Calculated properties

Q: What does DFT-r2SCAN give for a sheet of In5GaTe6?
A: The ionization potential is 5.60 eV.

Task: estimate the MACE-MPA-0 (machine-learned potential) result for the (010) surface of CdHg2Zn3Se6 in Cm (12.7 Å film).
Answer: surface energy 0.16 J/m²